Simulation summary

compound, symmetry, functional, result
Cl5Cs2RbYb, "P4/mmm, #123", r2SCAN+rVV10, cell volume per atom 36.1 A^3/atom
B2BaKLuO6, "R3m, #160", r²SCAN, magnetic moment per atom 0.00 μ_B/atom